vdW-DF2 run on Me2AlCl on bare RuAl(110), coverage 1.00 per nm², reacted: split into AlC2H6 (on Ru) and Cl (on Al and Ru), 1 Al-Cl bond opened (remark: the same calculation in r2SCAN+rVV10 missed its lab check; counts from the monomer, though the vapour can be largely dimers; other products may be lower) finished: reactive adsorption energy relative to the gas-phase molecule (negative = exothermic) = -1.02 eV
r2SCAN on r2SCAN+rVV10 geometries run on hydroxylated (0001) surface of α-Al₂O₃ with a bridging OH density of 15.3 nm⁻², Br atom (bonded to 3 F, and to O of the surface) of intact adsorbed BrF3, adsorbed at an areal density of 0.73/nm² finished: ground-state QTAIM charge of Br = 1.44 e